First-principles data

When CrH2Br6 in C2/c is calculated with r2SCAN+U+rVV10 shifted to the HSE06 gap, the refractive index along the b axis at 589 nm is 2.09, the refractive index n for 589 nm light polarised at 28° to the c axis is 2.17 and the RI at 589 nm (vibration direction 16° from a) is 2.57.
We ran r2SCAN+rVV10 on Sn (100) on KBr (110) and found that its equilibrium interfacial distance d0 is 3.34 Å.
We ran r2SCAN on the Mössbauer signal from 193Ir nuclei in IrCo3Zr4 in Pmmm and found that its Mössbauer quadrupole splitting of iridium is 2.40 mm/s, its principal component of the electric field gradient at the iridium site is 15.3 ×10²¹ V/m² and its Ir quadrupolar asymmetry parameter ηQ is 0.28.
We ran r2SCAN on AlAuS2 in P2/c and found that its principal component of the electric field gradient at the gold site is -37.7 ×10²¹ V/m², its Au quadrupolar asymmetry parameter ηQ is 0.15, its abs(CQ) for Au is 498 MHz and its highest NQR transition frequency for Au is 250 MHz.